{"formula": "a-Ga2O3", "case": "Ga atom (with a share of the trapped electrons; neighbours O at 1.88, 1.94 and 1.94 Å; nearest metal Ga at 2.41 Å; 3.41 Å from the defect) at interstitial H (charge -1; as a hydroxyl; nearest metals Ga at 2.4 Å, Ga at 2.5 Å, Ga at 2.7 Å, Ga at 3.3 Å and Ga at 3.3 Å)", "xc": "LAK on r2SCAN geometries", "remark": "such values missed their lab check; a learned potential made the glass; metals trap two of the electrons; includes a lasting rearrangement of the glass", "⁷¹Ga quadrupole coupling constant (C_Q) [MHz]": 27.1, "EFG tensor asymmetry": 0.82}